First-principles data

* AlN3P2 [P-3m1]: DFT-LDA V/N 11.7 A^3/atom
* MnFeB8 [P2/m]: DFT-LDA N(E) within ~0.2 eV of EF 0.220 states/eV per atom, DOS spin polarization near EF -7.16 %, maximum local spin moment 0.476 Bohr magnetons
* CrSbO4 (chromium antimonate) [Cmmm]: HSE06 hybrid DFT calculated band gap Eg 2.50 eV
* C6H8O4 [P1]: HSE06+D3 (remark: doubtful) conduction-band effective mass 2.45 m_e
* AsHfNi5 [P4/mmm]: DFT (PBEsol) formation energy per atom -0.40 eV per atom
* C10H2Cl2O2S2 [P21/c], at 2 GPa: rVV10 lowest optical phonon frequency at Γ (imaginary shown as negative) 14.61 cm^-1
* H16Na2O12S [P-1], biaxial ε∥ = +2.25%, (001) plane: HSE06+D3 unit-cell edge length a 8.057 Å, unit-cell parameter b 8.251 Å, lattice parameter c 8.060 Å, volumetric mass density 1.784 g/cm3, mean nearest-neighbor separation 1.145 Å, minimum first-shell distance around Na 2.351 Å
* ordered Ga0.875Al0.125Se0.625S0.375 [P3m1], at 3 GPa: HSE06+D3 calculated lowest direct band-gap energy E_dir 2.274 eV
* stannite-type copper zinc germanium sulfide: PET-OMat-S (machine-learned potential) formation energy per atom -0.46 eV per atom
* AgAu3Cr2Pd2 [Fmmm]: rVV10 net magnetization 1.04 μ_B/atom
* Nb2NiW3 [C2], at 8 GPa: HSE06 hybrid DFT N(E) within ~0.2 eV of EF 0.751 states/eV per atom
* CaMgO4 [P-1], ordered P-1 structure with 58% unlike-atom pairs: DFT (PBEsol) formation energy per atom -1.89 eV per atom